crystal, system, theory, vacuum work function [eV]
Ta2S, sheet, TM, 3.76